First-principles data

orthorhombic yttrium lead tantalum oxide (YPb₂TaO₆) (Amm2), (0 1 0) surface plane, 12.4 Å thick film
functional: r²SCAN
remark: doubtful: it includes the strain energy of another functional's geometry
surface energy: 0.75 J/m2

orthorhombic SrHfO₃ (Pnma), (0 0 1) surface plane, 11.5 Å thick film
functional: SevenNet-l3i5 (machine-learned potential)
surface energy: 1.19 J/m2

orthorhombic intermetallic MnFePdNi (Ama2), (1 0 0) surface plane, 4.3 Å thick film
functional: PET-OMat-S (machine-learned potential)
surface energy: 1.55 J/m2

rhombohedral Sn₂Si₃C₂Ge₃ (R3m), (112̄0) surface plane, 5.6 Å thick film
functional: vdW-DF-C09
remark: doubtful: it includes the strain energy of another functional's geometry
surface energy: 0.73 J/m2

tetragonal tungsten ruthenium oxide (WRuO₄) (P4̄2₁m), (0 0 1) surface plane, 11.3 Å thick film
functional: r²SCAN
surface energy: 1.78 J/m2

TiMoCoAu (P4mm), (110) surface, 4.5 Å film
functional: SevenNet-l3i5 (machine-learned potential)
surface energy: 1.65 J/m2

orthorhombic sodium manganese chloride (Na₂MnCl₄) (Pbam), (0 1 0) surface plane, 5.9 Å thick film
functional: revPBE
remark: doubtful: it includes the strain energy of another functional's geometry
surface energy: 0.21 J/m2

rhombohedral ordered Hf₀.₅Zr₀.₅C (R3̄m), (101̄0) surface plane, 5.7 Å thick film
functional: GGA-PBEsol
surface energy: 4.05 J/m2

orthorhombic potassium nickel arsenide (K₂NiAs₂) (Cmcm), (1 0 0) surface plane, 12.8 Å thick film
functional: LDA
surface energy: 0.39 J/m2

KO3Br (R3m), (11-20) surface, 5.9 Å film
functional: SevenNet-0+D3(BJ) (machine-learned potential)
surface energy: 0.26 J/m2

ZnGeN2 (P3m1), (11-20) surface, 6.4 Å film
functional: PET-MAD-S 1.6 (machine-learned potential)
surface energy: 1.31 J/m2

IrNiGeSi (Pmc21), (010) surface, 5.9 Å film
functional: PET-OMat-S (machine-learned potential)
surface energy: 2.30 J/m2

cubic Fe (Fm3̄m), (1 1 1) surface plane, 5.9 Å thick film
functional: GGA-PBEsol
remark: doubtful: the reference from which the result counts may be unsound
surface energy: 3.06 J/m2
experimental value: Fe (α (bcc), Im-3m): mean surface energy 2.2 J/m²

cubic aluminum antimonide (AlSb) (F4̄3m), (1 1 0) surface plane, 4.4 Å thick film
functional: GGA-PBEsol
surface energy: 0.54 J/m2

beta-Si3N4 (P63/m), (0001) surface, 7.3 Å film
functional: LDA
remark: doubtful: it includes the strain energy of another functional's geometry
surface energy: 3.20 J/m2
experimental value: Si3N4 (phase not stated): mean surface energy 1.8 J/m² (clean powder)

CuPt-ordered In2AsSb (R3m), (11-20) surface, 4.4 Å film
functional: LDA
surface energy: 0.47 J/m2

tetragonal ordered Mg₀.₂Hg₀.₈Te (I4̄m2), (1 0 0) surface plane, 9.2 Å thick film
functional: GGA-PBE
remark: doubtful: it includes the strain energy of another functional's geometry
surface energy: 0.19 J/m2

zinc-blende GaSb (F-43m), (110) surface, 11.0 Å film
functional: revPBE
remark: doubtful: it includes the strain energy of another functional's geometry
surface energy: 0.38 J/m2

tetragonal ordered In₀.₅Ga₀.₅Bi (P4̄m2), (0 0 1) surface plane, 14.4 Å thick film
functional: WC
remark: doubtful: it includes the strain energy of another functional's geometry
surface energy: 0.33 J/m2

hexagonal niobium chromium germanide (NbCrGe) (P6̄2m), (101̄0) surface plane, 17.4 Å thick film
functional: PET-OMat-S (machine-learned potential)
surface energy: 2.29 J/m2

trigonal AlB₂P₃ (P3m1), (112̄0) surface plane, 3.4 Å thick film
functional: PET-OMat-S (machine-learned potential)
surface energy: 0.66 J/m2

orthorhombic mercury lithium telluride (HgLiTe) (Pnma), (1 0 0) surface plane, 11.8 Å thick film
functional: GGA-PBE
remark: doubtful: the cells may differ in a second way, such as a distortion that only some of them made, so their differences needn't come from the stated change
surface energy: 0.36 J/m2

Bi2O3 (R-3c), (0001) surface, 6.9 Å film
functional: GGA-PBEsol
surface energy: 0.47 J/m2

trigonal ordered In₀.₅Al₀.₅Sb (P3m1), (112̄0) surface plane, 4.5 Å thick film
functional: GGA-PBEsol
surface energy: 0.43 J/m2